Simulation summary

| Formula | Symmetry | System | Method | Remark | Energy of the first bright exciton [eV] |
|---|---|---|---|---|---|
| SiC$_2$N$_4$ | Pn$\bar{3}$m, cubic | - | G0W0+BSE | doubtful: the step to a band edge, which was taken from another method's bands, may not hold here | 4.972 |
| Na$_2$PdH$_6$ (111) surface | Fm$\bar{3}$m, cubic | slab thickness = 4.2 Å | HSE06+BSE | doubtful: the result may have an error that comes from the set-up or the analysis | 3.229 |